Simulation summary

## NaSn<sub>2</sub> in I4/mmm
PW91 results
electronic density of states near the Fermi level (within about 0.2 eV): 0.484 states/eV per atom
mean carrier speed at the Fermi energy: 8.255 10⁵ m/s

## Sn<sub>2</sub>GePb in Pmm2, sheared by +3.6% between the [010] and [001] axes
DFT-PBE results
electronic density of states near the Fermi level (within about 0.2 eV): 0.134 states/eV per atom

## PtCu<sub>2</sub> in C2/m
DFT (LDA) results
electronic density of states near the Fermi level (within about 0.2 eV): 0.460 states/eV per atom

## NaCl-type LaS
SCAN results
electronic density of states near the Fermi level (within about 0.2 eV): 0.537 states/eV per atom
mean carrier speed at the Fermi energy: 7.473 10⁵ m/s

## RuSi2 in Fm-3m
AM05 results
electronic density of states near the Fermi level (within about 0.2 eV): 0.735 states/eV per atom
mean carrier speed at the Fermi energy: 5.654 10⁵ m/s

## PbCdTe<sub>2</sub> in R-3m, ε<sub>biax</sub> = +0.75% in the (0001) plane
r²SCAN+rVV10 results
remark: doubtful
electronic density of states near the Fermi level (within about 0.2 eV): 0.050 states/eV per atom

## Ag<sub>6</sub>InSi in P4/mmm, ε<sub>biax</sub> = +0.5% in the (001) plane
DFT-PBE results
electronic density of states near the Fermi level (within about 0.2 eV): 0.296 states/eV per atom
E<sub>strained</sub> − E<sub>unstrained</sub>: 0.114 meV per atom
mean biaxial stress (tension positive): 0.253 GPa

## Hf<sub>2</sub>MoSi<sub>6</sub> in I4/mmm, in the W<sub>2</sub>MoSi<sub>6</sub> lattice
DFT-PBEsol results
electronic density of states near the Fermi level (within about 0.2 eV): 0.511 states/eV per atom

## Au<sub>2</sub>CuInSn<sub>4</sub> in P2/m, [100] axis strained uniaxially by +2.25%
DFT-PBEsol results
electronic density of states near the Fermi level (within about 0.2 eV): 0.422 states/eV per atom
E<sub>strained</sub> − E<sub>unstrained</sub>: 2.217 meV per atom
axial stress under uniaxial loading (tensile positive): 1.356 GPa

## HfWO<sub>4</sub> in Cmmm, ε<sub>biax</sub> = -1% in the (001) plane
BLYP results
electronic density of states near the Fermi level (within about 0.2 eV): 0.828 states/eV per atom
E<sub>strained</sub> − E<sub>unstrained</sub>: 2.587 meV per atom
mean biaxial stress (tension positive): -3.106 GPa

## W<sub>2</sub>Mo<sub>2</sub>STe<sub>7</sub>, two-dimensional structure, isotropic in-plane strain of +0.75%
PBE+D3(BJ) results
electronic density of states near the Fermi level (within about 0.2 eV): 0.300 states/eV per atom
E<sub>strained</sub> − E<sub>unstrained</sub>: 1.225 meV per atom
average in-plane stress σ<sub>2D</sub> (+ tensile, − compressive): 1.518 N/m

## NiAs-type MoN in P6<sub>3</sub>/mmc
DFT (LDA) results
electronic density of states near the Fermi level (within about 0.2 eV): 0.459 states/eV per atom
mean carrier speed at the Fermi energy: 7.047 10⁵ m/s